Mg4SiGe3N8 [No. 1] was studied in optB88-vdW (remark: doubtful: it includes the strain energy of another functional's geometry), where its energy of mixing from MgSiN2 and MgGeN2 in the Pna21 structure equals 5.001 meV/atom.